Simulation summary

According to a mean-field microkinetic model on r²SCAN+rVV10//rev-vdW-DF2 (worse than guessing on published processes), two-step thermal ALD of Rh on Rh(111), with a [RhCl(PF3)2]2 dose followed by a B2H6 dose (doses: 10 Pa for 2 s then 100 Pa for 10 s, with 5 s purges) (remark: this model missed its lab check; saturation is unsure, as dense layers rebuild the surface; the slab's lower magnetic state isn't used; self-limited growth, with solid Rh5B4 favoured) has a net Rh atom uptake per ALD cycle at 100 °C of 1.2 atoms/nm².